| Formula | Space group | System | Functional | Workfunction [eV] |
|---|---|---|---|---|
| Ru2GeSi | - | (100) film, about 10 Å thick, with Sn for the outermost Ge | GGA-PBE | 4.4 |
| (001) NbCrP surface | Pnma | slab thickness = 3.7 Å | r²SCAN | 4.1 |